* gaseous LaCl3(PMe3), name: trichloro(trimethylphosphine)lanthanum: G0W0@ωB97X-D3(BJ)//ωB97X-D3(BJ) (remark: not checked against measurements) binding energy of the occupied level numbered 1 from the HOMO, degenerate sets counted once 9.9 eV, binding energy of the occupied level numbered 2 from the HOMO, degenerate sets counted once 10.8 eV, binding energy of the occupied level numbered 3 from the HOMO, degenerate sets counted once 11.0 eV, binding energy of the occupied level numbered 4 from the HOMO, degenerate sets counted once 11.5 eV, binding energy of the occupied level numbered 5 from the HOMO, degenerate sets counted once 12.7 eV, binding energy of the occupied level numbered 6 from the HOMO, degenerate sets counted once 14.4 eV
* AlN(10-10), with one OH on each top Al and one H on each top N, band of the N-H stretch of hydrogen-bonded NH bonded to three Al (one mode per cell) at the reacting site after the step O-H* + HfCl4 → O-HfCl3* + HCl, 0.9 nm² cell: HSE06-D3(BJ) (remark: the product may have lower forms) harmonic wavenumber 3343 cm⁻¹
* the reaction CH3CH2OH* → CH2CH2OH* + H* on Ir(111) precovered with 2.5 Me-amd per nm², 1.61 nm² cell, Me-amd: N,N'-dimethylacetamidinate: rev-vdW-DF2 (remark: this method missed its lab check on clean surfaces' barriers; it binds differently on the clean surface; the clean surface's cell may differ in width) ΔE_TS relative to the clean surface (gas-phase reference for both) 0.40 eV
* the gas-phase oxidative addition RhCl(CO) + SiHCl3 → RhH(SiCl3)Cl(CO): ωB97X-D3(BJ) entropy of the transition state of step 2 in the 2-step triplet path relative to the isolated reactants at 298 K and 1 bar -144.3 J/(mol K), ZPVE correction to ΔH‡ (triplet path, step 2 of 2, separated-reactant reference) -7.1 kJ mol⁻¹